According to r2SCAN+rVV10, RuTe8Cl2 (C2/c) has a m*_DOS (electrons) of 1.5 m₀, an effective DOS N_c (T = 300 K) of 4.7e+19 cm^-3, an energy distance from the lowest conduction band to the next of 0.55 eV, an effective mass of a hole (m*_h) of 0.64 m₀, a valence-band density-of-states effective mass of 1.3 m₀ and a valence-band effective DOS at 300 K of 3.9e+19 cm^-3. According to r2SCAN+rVV10, WMoTe2Se2 (P-6m2) has a m*_DOS (electrons) of 2.0 m₀, an effective DOS N_c (T = 300 K) of 7e+19 cm^-3, an energy distance from the lowest conduction band to the next of 1.08 eV, an effective mass of a hole (m*_h) of 0.79 m₀, a valence-band density-of-states effective mass of 1.5 m₀ and a valence-band effective DOS at 300 K of 4.6e+19 cm^-3. At the r2SCAN+rVV10 level, C12H12N2Te2 (P-1) shows a m*_DOS (electrons) of 2.3 m₀, an effective DOS N_c (T = 300 K) of 9e+19 cm^-3, an energy distance from the lowest conduction band to the next of 0.70 eV, an effective mass of a hole (m*_h) of 1.4 m₀, a valence-band density-of-states effective mass of 3.3 m₀ and a valence-band effective DOS at 300 K of 1.5e+20 cm^-3. According to r2SCAN+U, MgGaVO4 (Imma) has a m*_DOS (electrons) of 4.9 m₀, an effective DOS N_c (T = 300 K) of 2.7e+20 cm^-3, a separation between the lowest conduction band and the next one of the same spin of 0.00 eV, an effective mass of a hole (m*_h) of 5.8 m₀, a valence-band density-of-states effective mass of 5.5 m₀ and a valence-band effective DOS at 300 K of 3.2e+20 cm^-3. At the r2SCAN+rVV10 level, C9H15BN8 (P-1) shows a m*_DOS (electrons) of 7.6 m₀, an effective DOS N_c (T = 300 K) of 5.3e+20 cm^-3, an energy distance from the lowest conduction band to the next of 0.02 eV, an effective mass of a hole (m*_h) of 23 m₀, a valence-band density-of-states effective mass of 10 m₀ and a valence-band effective DOS at 300 K of 8.3e+20 cm^-3. According to r2SCAN+rVV10, CsK3Na2Bi2 (P3m1) has a m*_DOS (electrons) of 0.11 m₀, an effective DOS N_c (T = 300 K) of 9.6e+17 cm^-3, an energy distance from the lowest conduction band to the next of 1.72 eV, an effective mass of a hole (m*_h) of 2.2 m₀, a valence-band density-of-states effective mass of 3.4 m₀ and a valence-band effective DOS at 300 K of 1.6e+20 cm^-3. According to r2SCAN+rVV10, C6H12N2O4Pd (P-1) has a m*_DOS (electrons) of 9.8 m₀, an effective DOS N_c (T = 300 K) of 7.7e+20 cm^-3, an energy distance from the lowest conduction band to the next of 0.01 eV, an effective mass of a hole (m*_h) of 46 m₀, a valence-band density-of-states effective mass of 19 m₀ and a valence-band effective DOS at 300 K of 2.1e+21 cm^-3. According to r2SCAN, Rb2SiH4 (P21/m) has a m*_DOS (electrons) of 1.4 m₀, an effective DOS N_c (T = 300 K) of 4.3e+19 cm^-3, an energy distance from the lowest conduction band to the next of 0.00 eV, an effective mass of a hole (m*_h) of 2.1 m₀, a valence-band density-of-states effective mass of 2.8 m₀ and a valence-band effective DOS at 300 K of 1.1e+20 cm^-3. At the r2SCAN level, MgZnHfO4 (Imma) shows a m*_DOS (electrons) of 0.40 m₀, an effective DOS N_c (T = 300 K) of 6.4e+18 cm^-3, an energy distance from the lowest conduction band to the next of 0.79 eV, an effective mass of a hole (m*_h) of 2.2 m₀, a valence-band density-of-states effective mass of 6.0 m₀ and a valence-band effective DOS at 300 K of 3.7e+20 cm^-3. At the r2SCAN+rVV10 level, C8H34Co4N4O18P6 (P-1) shows a m*_DOS (electrons) of 22 m₀, an effective DOS N_c (T = 300 K) of 2.5e+21 cm^-3, a separation between the lowest conduction band and the next one of the same spin of 0.05 eV, a valence-band density-of-states effective mass of 21 m₀, a valence-band effective DOS at 300 K of 2.4e+21 cm^-3 and a VB1–VB2 splitting in the spin channel of the VBM of 0.05 eV. According to r2SCAN+rVV10, RbBrCl (I4/mmm) has a m*_DOS (electrons) of 2.3 m₀, an effective DOS N_c (T = 300 K) of 8.7e+19 cm^-3, an energy distance from the lowest conduction band to the next of 2.35 eV, an effective mass of a hole (m*_h) of 2.4 m₀, a valence-band density-of-states effective mass of 11 m₀ and a valence-band effective DOS at 300 K of 8.9e+20 cm^-3. At the r2SCAN level, RbNp2F11 (Ibam) shows a m*_DOS (electrons) of 29 m₀, an effective DOS N_c (T = 300 K) of 3.8e+21 cm^-3, a separation between the lowest conduction band and the next one of the same spin of 0.00 eV, an effective mass of a hole (m*_h) of 19 m₀, a valence-band density-of-states effective mass of 15 m₀ and a valence-band effective DOS at 300 K of 1.5e+21 cm^-3. At the r2SCAN+U level, NaYMnWO6 (P21) shows a m*_DOS (electrons) of 9.2 m₀, an effective DOS N_c (T = 300 K) of 7e+20 cm^-3, a separation between the lowest conduction band and the next one of the same spin of 0.00 eV, an effective mass of a hole (m*_h) of 13 m₀, a valence-band density-of-states effective mass of 11 m₀ and a valence-band effective DOS at 300 K of 9.3e+20 cm^-3. At the r2SCAN+U+rVV10 level, Cs3V2Cl9 (P63/mmc) shows a m*_DOS (electrons) of 4.2 m₀, an effective DOS N_c (T = 300 K) of 2.1e+20 cm^-3, a separation between the lowest conduction band and the next one of the same spin of 0.05 eV, an effective mass of a hole (m*_h) of 11 m₀, a valence-band density-of-states effective mass of 9.3 m₀ and a valence-band effective DOS at 300 K of 7.2e+20 cm^-3. According to r2SCAN, LaPrNd2O4Se3 (Amm2) has a m*_DOS (electrons) of 0.70 m₀, an effective DOS N_c (T = 300 K) of 1.5e+19 cm^-3, an energy distance from the lowest conduction band to the next of 1.40 eV, an effective mass of a hole (m*_h) of 0.56 m₀, a valence-band density-of-states effective mass of 2.0 m₀ and a valence-band effective DOS at 300 K of 6.9e+19 cm^-3. According to r2SCAN+rVV10, In7Cl9 (Pa-3) has a m*_DOS (electrons) of 1.2 m₀, an effective DOS N_c (T = 300 K) of 3.2e+19 cm^-3, an energy distance from the lowest conduction band to the next of 0.19 eV, an effective mass of a hole (m*_h) of 1.3 m₀, a valence-band density-of-states effective mass of 1.8 m₀ and a valence-band effective DOS at 300 K of 6.3e+19 cm^-3.